Within RPBE, Ir self-diffusion along the coincidence interface of Ir(111) with O-terminated α-quartz SiO2(0001) (coincidence-site match of 13:4 surface cells, θ = 13.9°, SiO2 strain -0.4%, -0.4%) (remark: the same calculation in r2SCAN missed its lab check; an idealized interface; metastable, as the host can rebuild around the defect) is found to have a V_Ir formation energy of 0.14 eV and an energy required to form an Ir self-interstitial of 1.02 eV.